a-SiO₂ (4.1 OH/nm²), MoCl5 adsorbed on a full inhibitor layer of pivalic acid (bound by tBuCOOH + OH* → C5H9O2* + H2O; 2.8 per nm²), less one molecule per cell,, 1.45 nm² surface unit cell, gas-phase pressure of 10 Pa | transition-state theory on rev-vdW-DF2//r²SCAN+rVV10 (remark: not checked against measurements; one patch of a glass that a learned potential made; the slab has a lower form; with estimated vibrations) | log10 of the equilibrium fractional coverage by the intact molecule at 400 °C, ignoring reactions -7.0